Compound; System; Theory; Remark; Electron energy at which the ionization cross section peaks [eV]
gaseous Si(CF3)F2; name: difluoro(trifluoromethyl)silicon; binary-encounter-Bethe (BEB) theory on G0W0 levels//ωB97X-D3(BJ); not checked against measurements; 111
gaseous As(SH)3; name: tris(sulfanyl)arsine; binary-encounter-Bethe (BEB) theory on G0W0 levels//ωB97X-D3(BJ); not checked against measurements; 58
gaseous Ge(CF3); name: (trifluoromethyl)germanium; binary-encounter-Bethe (BEB) theory on G0W0 levels//ωB97X-D3(BJ); not checked against measurements; 90
gaseous BCl2(NHMe); name: dichloro(methylamino)borane; binary-encounter-Bethe (BEB) theory on G0W0 levels//ωB97X-D3(BJ); not checked against measurements; 72